compound  system  functional  remark  mean lateral stress (at the highest normal stress, tension positive) [GPa]  shear stress on the boundary plane (at the highest normal stress) [GPa]
symmetric tilt grain boundary (11-22)[1-100] in hexagonal close-packed ruthenium  tension normal to the boundary at 0 K, lateral lattice fixed, 44-site bicrystal, minimum width 4.7 Å, boundary spacing 13 Å, 450 eV cutoff  r2SCAN  a rearranged structure's, as it gave way in part first, so it may depend much on the loading steps  24.9  0.0